formula & symmetry & theory & avg. m$_h$* [m_0] & conduction-band density of states effective mass [m_0] & lightest principal electron mass [m_0] & effective electron mass m$_n$* in the direction of largest mass [m_0] & splitting between the lowest and next conduction bands at the conduction band minimum [eV] & DOS effective mass m$_d$* for holes [m_0] \\
\hline
SrCu$_2$GeSe$_4$ & Ama2, no. 40 & a calculation of effective masses (r2SCAN on HSE06's structure, without spin-orbit coupling) & 1.08 & 0.98 & 0.43 & 1.07 & 0.75 & 1.84 \\